Simulation summary

- tetragonal BiSbO3 in P41, #76: GGA-PBEsol crystal density 8.15 g/cm3
- orthorhombic Sn2La in Cmmm, #65: GGA-PBE mean atomic volume 29.4 Å3/atom
- chalcopyrite AlInAs2: HSE computed direct gap E_g^dir 1.64 eV
- tetragonal IrLiSb in P4/nmm, #129, element: Sb: PBEsol, harmonic Sb RMS thermal displacement per Cartesian direction at 298 K from PBEsol 0.091 angstrom
- rhombohedral LiSbTeO6 in R3, #146: r²SCAN highest hole effective mass in any crystal direction 5.17 m₀, energy separation to the next band at the valence band maximum 0.08 eV, smallest direct gap between the first and second conduction bands near the band edge 5.00 eV, minimum splitting between the top two valence bands near the VBM 0.00 eV
- YRu2SiC in Cmcm: r²SCAN E_form -0.70 eV atom⁻¹
- orthorhombic Al8Os3TiY2 in Cmcm, #63: a learned potential, on a structure that the potential relaxed and DFT didn't volume after relaxation with a machine-learning interatomic potential instead of DFT 16.92 Å3/atom, E_f (MLIP energy and geometry, not DFT-relaxed) -0.546 eV atom⁻¹, energy relative to competing phases from a machine-learning potential, on a geometry optimized with the potential but not with DFT 64 meV per atom
- orthorhombic Sn2RbF5 in Fmm2, #42: an independent-particle absorption spectrum (r2SCAN+rVV10, shifted to HSE06's gap) (remark: on HSE06's gap) Abbe coefficient 19.5, α(240 nm) 42.53 per μm
- double perovskite MgLa2GeO6: HSE mean atomic volume 11.7 Å3/atom
- OsSb2 in Pnnm: r2SCAN+rVV10 net magnetization 0.00 Bohr magnetons per atom
- monoclinic Ga2AlAs3O12 in C2, #5: HSE mean atomic volume 16.8 Å3/atom
- hexagonal osmium monoboride (OsB) in P63/mmc, #194: r²SCAN mean atomic volume 10.4 Å3/atom
- monoclinic NiW3P2 in P21/m, #11: r²SCAN mean atomic volume 13.4 Å3/atom
- triclinic Ga2SrSiS6 in P1, #1: r2SCAN+rVV10 highest piezoelectric coupling k² for thickness-longitudinal vibration 23.2 %, maximum longitudinal piezoelectric constant e_33 1.30 C/m2
- monoclinic NaTiO5P in C2/c, #15: r²SCAN E_form -2.81 eV atom⁻¹
- rhombohedral MgAgF3 in R-3, #148: DD-r2SCANH with spin-orbit coupling computed band gap E_g 6.75 eV
- K2SrZnBi2 in I-4m2: HSE mean atomic volume 42.6 Å3/atom
- tetragonal InBa3Se4Cl in I4/mcm, #140: r2SCAN+rVV10 (remark: without LO-TO splitting) highest-frequency Γ mode without LO–TO splitting 243 cm^-1
- rhombohedral LuBiB2O6 in R-3, #148: HSE computed direct gap E_g^dir 5.38 eV
- rhombohedral Sc2ON in R-3m, #166: GGA-PBEsol minimum eigenvalue of the electron-phonon resistivity tensor ρ_e-ph at 300 K 9.68 μΩ-cm, resistivity anisotropy ρ_max/ρ_min 1.25, phonon contribution to the electrical resistivity at 77 K (Ziman formula) 0.31 μΩ-cm, relative temperature coefficient of the electron-phonon resistivity, d(ln ρ)/dT, at 300 K 0.50 % per K, electron momentum relaxation time at 300 K (Drude model) 13.7 fs, plasma frequency (PBEsol) 5.87 eV
- CaSc2S4 in C2/m: Slack's formula on r2SCAN's elastic constants lattice thermal conductivity estimated with the Slack equation at 300 K 6.1 W/(m·K)
- Li2Ba3Ag2Au2 in I4/mmm: GGA-PBE mean atomic volume 28.5 Å3/atom
- LiSr3TaO6 in R-3c: r²SCAN static relative permittivity 20.6
- hexagonal CuCaP in P63/mmc, #194: r2SCAN+rVV10 E_form -1.00 eV atom⁻¹
- monoclinic MoCsO3F in Cm, #8: HSE computed direct gap E_g^dir 4.73 eV
- tetragonal ZnHgGeSe4 in I-4, #82: r2SCAN+rVV10, averaged at 300 K average hole effective mass 0.64 m₀
- tetragonal CuBaCl in P4/nmm, #129: r²SCAN (remark: without LO-TO splitting) highest-frequency Γ mode without LO–TO splitting 202 cm^-1
- rhombohedral InLaTe2 in R-3m, #166: r²SCAN mean atomic volume 37.5 Å3/atom
- orthorhombic AlAc3S6 in Cmc21, #36: r2SCAN, for one domain at 0 K absolute value of the piezoelectric charge constant d_33 along the c axis 0.2 pC/N
- cubic SrBaLi2F6 in Fm-3m, #225: HSE computed direct gap E_g^dir 9.09 eV
- tetragonal MnZrNaH6 in P4/nmm, #129: r²SCAN computed direct gap E_g^dir 1.90 eV
- NaLi2Cu3Te3 in Imm2: r²SCAN high-frequency dielectric constant ε_∞ (r2SCAN) 9.20